First-principles data

crystal, symmetry, system, functional, result
Fr2NaGaF6, Fm-3m, on the lattice of Fr2NaInF6, LDA+SOC, theoretical band gap 5.0 eV
tetragonal In2Pd, P4/nmm, -, DFT-PBEsol, ρλ along the c-axis 29.84 10⁻¹⁶ Ω m²
rhombohedral HgCd6Se3Te4, R3m, -, DFT-r2SCAN, theoretical smallest valence-to-conduction band gap at the same k-point 0.362 eV
tetragonal GaInZn, P4/nmm, -, PET-OMAD-S (machine-learned potential), lowest q = 0 optical phonon frequency ν_opt (minus sign if imaginary) 46.35 cm⁻¹